MACE-MPA-0 (machine-learned potential) gives tetragonal Ga2SiS(1 1 0) surface (I-42d) (5.9-Å-thick slab) a surface energy of 0.59 J/m2.

PET-OMat-S (machine-learned potential) predicts that orthorhombic MgScGa(1 0 0) surface (Pnma) (13.0-Å-thick slab) has a surface energy of 1.16 J/m2.

SevenNet-0 (machine-learned potential) predicts that tetragonal CsCo2P2(1 0 0) surface (I4/mmm) (12.7-Å-thick slab) has a surface energy of 0.67 J/m2.

PET-OMat-S (machine-learned potential) predicts that orthorhombic Ir5Rh(1 1 0) surface (Amm2) (6.9-Å-thick slab) has a surface energy of 2.59 J/m2.

DFT-PBEsol predicts that tetragonal CeTeCl(1 0 0) surface (P4/nmm) (4.4-Å-thick slab) has a surface energy of 0.33 J/m2.

EAM (force field) predicts that tetragonal Co3PtNi2(0 0 1) surface (I41/amd) (15.8-Å-thick slab) has a surface energy of 2.04 J/m2.

DFT-PBEsol predicts that monoclinic La2Fe2P2N(1 1 0) surface (C2/m) (3.5-Å-thick slab) has a surface energy of 1.43 J/m2.

DFT-PBEsol predicts that the (100) surface of BaPd2Ag4 (I4/mmm) (10.5 Å film) has a surface energy of 0.91 J/m2.

DFT-r2SCAN gives the (001) surface of MnNi5Zn6 (Immm) (11.3 Å film) a surface energy of 1.80 J/m2.

optB88-vdW predicts that tetragonal Pd3Cu2(1 0 1) surface (P4/mmm) (10.8-Å-thick slab) (remark: doubtful: it includes the strain energy of another functional's geometry) has a surface energy of 1.86 J/m2.

r²SCAN+SOC gives monoclinic TiMoSi4(0 0 1) surface (C2/m) (21.2-Å-thick slab) (remark: doubtful: it includes the strain energy of another functional's geometry) a surface energy of 1.32 J/m2.

DFT-PBEsol predicts that hexagonal Hf6PtP2(10-10) surface (P-62m) (19.0-Å-thick slab) has a surface energy of 1.83 J/m2.

DFT-HSE06 predicts that the (110) surface of CoAsO4 (Imma) (10.0 Å film) has a surface energy of 1.02 J/m2.

DFT-PBEsol gives MnP-type PtGe(1 1 0) surface (Pnma) (4.7-Å-thick slab) a surface energy of 1.31 J/m2.

DFT-r2SCAN gives the (110) surface of Ti5Ru4Al (P4/mmm) (6.5 Å film) a surface energy of 2.48 J/m2.

r²SCAN+SOC predicts that monoclinic Ag2Cu3Al(1 1 0) surface (P2/m) (9.4-Å-thick slab) (remark: doubtful: it includes the strain energy of another functional's geometry) has a surface energy of 1.25 J/m2.

DFT (LDA) gives orthorhombic Ca2MgS3(0 0 1) surface (Immm) (11.6-Å-thick slab) (remark: doubtful: it includes the strain energy of another functional's geometry) a surface energy of 1.05 J/m2.

WC gives orthorhombic Cu2SnS2Se(1 1 0) surface (Cmc21) (5.8-Å-thick slab) (remark: doubtful: it includes the strain energy of another functional's geometry) a surface energy of 0.44 J/m2.

DFT-PBEsol gives tetragonal Hf2Pt3(0 0 1) surface (I4/mmm) (21.8-Å-thick slab) a surface energy of 2.31 J/m2.

DFT-PBEsol gives orthorhombic ZrGe(0 1 0) surface (Cmcm) (20.1-Å-thick slab) a surface energy of 1.65 J/m2.

DFT-HSE06 predicts that monoclinic InAlSe2(0 0 1) surface (C2/c) (22.1-Å-thick slab) has a surface energy of 0.40 J/m2.

DFT-PBEsol gives orthorhombic In2PAs(1 0 0) surface (Pca21) (10.9-Å-thick slab) a surface energy of 0.53 J/m2.

MS-PBEl gives cubic ZrRhCuIn(1 1 0) surface (F-43m) (11.3-Å-thick slab) (remark: doubtful: it includes the strain energy of another functional's geometry) a surface energy of 1.49 J/m2.

DFT-PBEsol gives the (11-20) surface of Rh2Co3Ni (P3m1) (3.9 Å film) a surface energy of 2.75 J/m2.

DFT-PBEsol predicts that the (100) surface of TlSbO4 (Cmmm) (10.3 Å film) has a surface energy of 1.60 J/m2.

PET-OMat-S (machine-learned potential) predicts that tetragonal BaFeCoP2(1 0 0) surface (I-4m2) (3.7-Å-thick slab) has a surface energy of 1.18 J/m2.

r²SCAN+D3(BJ)+SOC predicts that the (11-20) surface of SrMg2Zn2In2 (R-3m) (6.9 Å film) (remark: doubtful: it includes the strain energy of another functional's geometry) has a surface energy of 0.88 J/m2.

DFT-r2SCAN predicts that trigonal CsPbTlCl6(11-20) surface (P312) (10.8-Å-thick slab) has a surface energy of 0.12 J/m2.

DFT-r2SCAN predicts that trigonal BaSrCu2Si2(11-20) surface (P-3m1) (8.2-Å-thick slab) has a surface energy of 0.91 J/m2.

SevenNet-0 (machine-learned potential) gives orthorhombic TlF(0 1 0) surface (Pmmn) (13.3-Å-thick slab) a surface energy of 0.16 J/m2.

DFT-PBEsol gives perovskite SmRhO3(1 0 0) surface (11.4-Å-thick slab) a surface energy of 1.38 J/m2.

MACE-MPA-0 (machine-learned potential) predicts that tetragonal MnFe2PdNi2(1 1 0) surface (P4mm) (7.4-Å-thick slab) has a surface energy of 1.88 J/m2.